DFT results

## amorphous InGaZnO4 (a-InGaZnO4), O atom (bonded to 2 In, 1 Ga and 1 Zn; 2.77 Å from the defect) at an O vacancy (charge 0; the missing O was bonded to 3 In and 1 Zn; nearest metals Zn at 1.6 Å, In at 1.6 Å, In at 2.3 Å, In at 2.5 Å and Ga at 3.6 Å)
r²SCAN results
remark: not checked against measurements; a learned potential made the glass; with the core hole its sign may differ
initial-state O 1s binding-energy shift (relative to its element's mean in the defect-free film): -0.03 eV
initial-state O 1s binding-energy shift (relative to the same atom without the defect): 0.29 eV

## amorphous In-Ga-Zn oxide (In:Ga:Zn = 5:1:6), O atom (bonded to 1 In and 3 Zn; 2.94 Å from the defect) at an O vacancy holding one H (charge -1; as H on metal; the missing O was bonded to 2 In and 2 Zn; nearest metals Zn at 1.8 Å, In at 2.0 Å, Zn at 2.3 Å, In at 2.7 Å and In at 3.7 Å)
r²SCAN results
remark: not checked against measurements; a learned potential made the glass; it may ionize in a larger cell; metals trap two of the electrons, and in HSE06 such forms are almost never as stable as charge +1; without the cell's charged background, about 0.2 eV higher per unit of positive charge; with the core hole its sign may differ
initial-state O 1s binding-energy shift (relative to its element's mean in the defect-free film): -0.34 eV
initial-state O 1s binding-energy shift (relative to the same atom without the defect): -0.47 eV

## a-InGaZnO (In:Ga:Zn = 4:1:1), O atom (bonded to 2 In and 1 Ga; 2.68 Å from the defect) at an O vacancy holding two H (charge +2; as one H on metal and a hydroxyl; the missing O was bonded to 3 In and 1 Ga; nearest metals In at 2.2 Å, In at 2.2 Å, In at 2.3 Å, Ga at 2.4 Å and In at 3.1 Å)
r²SCAN results
remark: not checked against measurements; a learned potential made the glass; without the cell's charged background, about 0.2 eV higher per unit of positive charge; with the core hole its sign may differ
initial-state O 1s binding-energy shift (relative to its element's mean in the defect-free film): 0.02 eV
initial-state O 1s binding-energy shift (relative to the same atom without the defect): 0.27 eV

## a-InGaZnO (In:Ga:Zn = 5:1:3), O atom (bonded to 2 In and 1 Zn; 2.60 Å from the defect) at an O vacancy (charge +2; the missing O was bonded to 4 In; nearest metals In at 2.2 Å, In at 2.4 Å, In at 2.4 Å, In at 2.4 Å and Zn at 3.6 Å)
r²SCAN results
remark: not checked against measurements; a learned potential made the glass; without the cell's charged background, about 0.2 eV higher per unit of positive charge; with the core hole its sign may differ
initial-state O 1s binding-energy shift (relative to its element's mean in the defect-free film): -0.51 eV
initial-state O 1s binding-energy shift (relative to the same atom without the defect): 0.34 eV

## a-InGaZnO (In:Ga:Zn = 2:1:2), O atom (bonded to 1 In and 2 Zn; to 1 In and 3 Zn without the defect; 2.96 Å from the defect) at an O vacancy (charge +2; the missing O was bonded to 1 In and 3 Zn; nearest metals Zn at 1.8 Å, Zn at 2.7 Å, In at 3.1 Å, Zn at 3.5 Å and Ga at 3.6 Å)
r²SCAN results
remark: not checked against measurements; a learned potential made the glass; includes a lasting rearrangement of the glass; without the cell's charged background, about 0.2 eV higher per unit of positive charge; with the core hole its sign may differ
initial-state O 1s binding-energy shift (relative to its element's mean in the defect-free film): -0.46 eV
initial-state O 1s binding-energy shift (relative to the same atom without the defect): -0.48 eV

## amorphous In-Ga mixed oxide with a molar In-to-Ga ratio of 1:5, O atom (bonded to 3 Ga; to 1 In and 2 Ga without the defect; 2.70 Å from the defect) at interstitial H (charge -1; as a hydroxyl; nearest metals Ga at 2.4 Å, Ga at 2.7 Å, In at 2.7 Å, Ga at 2.9 Å and Ga at 3.6 Å)
r²SCAN results
remark: not checked against measurements; a learned potential made the glass; metals trap two of the electrons, and in HSE06 such forms are almost never as stable as charge +1; includes a lasting rearrangement of the glass; without the cell's charged background, about 0.2 eV higher per unit of positive charge; with the core hole its sign may differ
initial-state O 1s binding-energy shift (relative to its element's mean in the defect-free film): -0.47 eV
initial-state O 1s binding-energy shift (relative to the same atom without the defect): -0.42 eV

## a-InGaZnO (In:Ga:Zn = 4:2:3), O atom (bonded to 2 In and 1 Zn; 3.88 Å from the defect) at interstitial H (charge +1; as a hydroxyl; nearest metals Zn at 2.3 Å, Zn at 2.4 Å, In at 2.7 Å, In at 2.8 Å and Ga at 2.9 Å)
r²SCAN results
remark: not checked against measurements; a learned potential made the glass; the structure isn't a minimum in HSE06; includes a lasting rearrangement of the glass; without the cell's charged background, about 0.2 eV higher per unit of positive charge; with the core hole its sign may differ
initial-state O 1s binding-energy shift (relative to its element's mean in the defect-free film): 0.10 eV
initial-state O 1s binding-energy shift (relative to the same atom without the defect): 0.00 eV

## amorphous In-Ga-Zn oxide (In:Ga:Zn = 2:1:1), O atom (bonded to 4 In; 2.69 Å from the defect) at an O vacancy holding one H (charge -1; as H on metal; the missing O was bonded to 1 In, 1 Ga and 1 Zn; nearest metals Zn at 1.9 Å, In at 2.2 Å, Ga at 2.4 Å, Ga at 3.0 Å and Ga at 3.4 Å)
r²SCAN results
remark: not checked against measurements; a learned potential made the glass; metals trap two of the electrons, and in HSE06 such forms are almost never as stable as charge +1; includes a lasting rearrangement of the glass; without the cell's charged background, about 0.2 eV higher per unit of positive charge; with the core hole its sign may differ
initial-state O 1s binding-energy shift (relative to its element's mean in the defect-free film): -0.36 eV
initial-state O 1s binding-energy shift (relative to the same atom without the defect): 0.04 eV